Calculated properties

At the DFT-r2SCAN level, LuCoC2 in Amm2 shows an α_V/3 at 300 K (r2SCAN, full QHA) of 7.5 ×10⁻⁶ K⁻¹ and a proportion of the positive part of the thermal expansion coefficient α at 300 K cancelled by phonons with Grüneisen parameter γ < 0, from the r2SCAN functional of 0.0 %.

According to DFT-r2SCAN, Pd2SbTe in P-6m2 has a hyperbolic bandwidth of 0.00 eV, a C* (CIE L*C*h) of 4, a CIE L* of 85, a CIELAB a* of 2, a CIE 1976 colour parameter b* of 4 and a minimum plasma frequency over polarization directions of 5.33 eV.

At the DFT-r2SCAN level, Tl4BS3Br in R3m shows a formation enthalpy of -0.57 eV/atom.

At the DFT-r2SCAN level, MgHfIr2 in Fm-3m shows a formation enthalpy of -0.91 eV/atom.